With r2SCAN, we obtain for Rb2InBi [Cmcm] (on the lattice of Rb2AuBi) a DOS near EF (about ±0.2 eV) of 0.982 states/eV per atom.
Calculations on MgAg2PbS4 [P-42m] with r2SCAN yield a DOS near EF (about ±0.2 eV) of 0.180 states/eV per atom.
Calculations on BaZnInSn [R3m] with r2SCAN yield a DOS near EF (about ±0.2 eV) of 0.434 states/eV per atom, a mean Fermi velocity ⟨vF⟩ of 5.424 10⁵ m/s, a ħω_p (directional average) of 3.500 eV, a bare in-plane plasma frequency ωp,ab of 3.682 eV, a bare c-axis plasma frequency ωp,c of 3.103 eV and a direction-averaged ρλ of 25.32 10⁻¹⁶ Ω m².
With HSE06, we obtain for BaPdNiGa [R3m] a DOS near EF (about ±0.2 eV) of 0.345 states/eV per atom and a mean Fermi velocity ⟨vF⟩ of 5.492 10⁵ m/s.
Calculations on NbPS [Immm] with HISS yield a DOS near EF (about ±0.2 eV) of 0.206 states/eV per atom.
With r2SCAN, we obtain for delafossite PdCoO2 a DOS near EF (about ±0.2 eV) of 0.122 states/eV per atom.
With r2SCAN, we obtain for Nb3Ni2 [I4/mmm] a DOS near EF (about ±0.2 eV) of 0.902 states/eV per atom.
With r2SCAN, we obtain for CaRu2GeAs [I4mm] (+1% biaxial strain in the (100) plane) a DOS near EF (about ±0.2 eV) of 0.514 states/eV per atom, a ΔE vs. the undeformed cell of 2.175 meV per atom and an average in-plane normal stress (+ tensile, − compressive) of 1.893 GPa.